DFT results

* bixbyite diindium trioxide, Ca atom occupying an In lattice site (Ca_{In}), charge +1, spin 1, on the In site with 6 O at a mean 2.18 Å, about Ci symmetry, nucleus: Ca with 6 O at 2.28 to 2.37 Å, part of the defect, 2.37 Å from the atom with the most spin: PBEsol on HSE06 geometries (remark: a lower, rearranged state exists) ⁴³Ca nuclear quadrupole coupling constant -4.03 MHz, atomic spin population (Voronoi partitioning) -0.005 electrons